Calculated properties

According to HSE06 hybrid DFT, the (110) surface plane of MgSc2In (Pmmm) (10.3 Å thin film) has a work function of 3.89 eV. According to DFT-LDA, Al3In2As2Sb3 (Cm) (remark: doubtful: it includes the strain energy of another functional's geometry) has an energy of mixing ΔE_mix (reference states: In5As2Sb3 and Al5As2Sb3, both in space group Cm) of 4.010 meV atom⁻¹. According to DFT (PBEsol), ScMnPb (P4/nmm) has a bulk modulus of 85 GPa. According to HSE06 hybrid DFT, neutral V_Ge in LaIrGe (P63/mmc) (cell size N_atoms = 24) has a density of states within about 0.4 eV of the Fermi energy of 0.616 states/eV per atom. According to r2SCAN+rVV10, V substituting for Si (site 5 of 5) in CaSi2O5 (P-1) (1 in 8) has a total magnetic moment per cell of 1 Bohr magnetons and a maximum local spin moment of 0.771 Bohr magnetons. At the HISS level, the (10-10) surface plane of YPd2ZnGa2 (P-3m1) (11.0 Å thin film) shows a work function of 4.38 eV. At the OFR2 level, Cd4Pt4SiGe3 (Pm) shows a calculated bandgap of 0.00 eV. According to DFT-LDA, the (110) surface plane of Hf2FeIn (P4/mmm) (10.7 Å thin film) (remark: doubtful: it includes the strain energy of another functional's geometry) has a surface formation energy of 1.66 J/m². According to HSE06 hybrid DFT, neutral Mg_Cd (site 2 of 2) in Mg3Cd2Zn3S8 (Pm) (32 atoms per supercell, pure elements as reference) (remark: doubtful: it includes the strain energy of another functional's geometry) has an E_form of -1.73 eV. According to HSE06 hybrid DFT, neutral V_Se in KTl2TaSe4 (I-42m) (32 atoms per supercell, pure elements as reference) (remark: doubtful: it includes the strain energy of another functional's geometry) has an E_form of 4.00 eV. According to DFT-LDA, the (001) surface plane of CaTiF6 (calcium fluorotitanate) (Fm-3m) (8.2 Å thin film) has a surface formation energy of 0.37 J/m². According to MS-PBEl, Ti_Zr (12-fold site) in Zr3Ni4Si4 (Immm) (site fraction 1/9) has a density of states within about 0.4 eV of the Fermi energy of 0.407 states/eV per atom.